Computed values

Q: What does r²SCAN+rVV10 on r²SCAN geometries give for one impact of a neutral 25 eV Ar atom on Br/Si(100)-(2×1) (two Br per dimer, one on each atom) (incident along the normal, aimed at a point 0.1 Å from the highest Si atom, on a line that passes 0.77 Å from Br 2.1 Å above the top and 0.10 Å from Si at the top, slab at 0 K, at the moment of the greatest force on the projectile) (remark: not checked against measurements; one trajectory, not a mean)?
A: The potential energy referenced to the undisturbed surface and a distant projectile is 14.43 eV.

Task: estimate the r²SCAN+rVV10 on r²SCAN geometries result for one impact of a neutral 6.8 eV Xe atom on pristine Pt(111) (incident at 45° from the normal, on a line that passes 0.89 Å from Pt at the top and 1.11 Å from Pt at the top, slab at 0 K, at the moment of the greatest force on the projectile) (remark: not checked against measurements; one trajectory, not a mean).
Answer: potential energy referenced to the undisturbed surface and a distant projectile 3.03 eV

Q: What does PBEsol on r²SCAN geometries give for one impact of a neutral 25 eV He atom on bare W(100) (incident along the normal, on a line that passes 0.46 Å from W at the top and 1.80 Å from W 1.5 Å below the top, slab at 0 K, at the moment of the greatest force on the projectile) (remark: not checked against measurements; one trajectory, not a mean)?
A: The potential energy referenced to the undisturbed surface and a distant projectile is 20.02 eV.

Q: What does r²SCAN+rVV10 on r²SCAN geometries give for one impact of a neutral 25 eV Ar atom on bare monoclinic HfO₂(1̄11) slab (incident along the normal, aimed at a point 0.1 Å from the highest Hf atom, on a line that passes 1.69 Å from O at the top and 0.10 Å from Hf 0.9 Å below the top, slab at 0 K, at the moment of the greatest force on the projectile) (remark: not checked against measurements; one trajectory, not a mean)?
A: The potential energy referenced to the undisturbed surface and a distant projectile is 20.46 eV.